Calculated properties

[r2SCAN+rVV10] In3SI7 in P3m1: nearest neighbours (In–S) = 2.57 Å, nearest neighbours (In–I) = 2.93 Å